{"compound": "V_Ga(H)_2 defect near the interface of an Al2O3 overlayer on GaN(0001)", "system": "Al2O3/GaN interface 1, gallium-polar (0001) orientation of the GaN, 3.4 Å into the GaN", "method": "DFT-HSE06", "remark": "one site in one model; the defect moves or rebonds away from this site; includes a wider rearrangement of the stack; an unsure charge correction; not checked against measurements", "binding energy (positive if bound) relative to 2 separate atoms of interstitial H 5.1 Å into the GaN (Fermi level at the VBM of GaN) [eV]": 1.95}